DFT results

When W₂MoReS₈ (P3m1) is calculated with PBE+D3(BJ), the formation energy from the elements is -0.83 eV atom⁻¹. When NbMoS₃Se (P3m1) is calculated with PBE+D3(BJ), the volume per atom is 18.5 Å3/atom. When KNbO₃ (Pm3̄m) (+0.75% shear, axes [001] and [110]) is calculated with GW (G0W0 from PBE), the computed band gap is 2.48 eV. We ran DFT-LDA on CoNiGe₂ (Pmn2₁) (ε_biax = +1% in the (001) plane) and found that its volume per atom is 12.6 Å3/atom.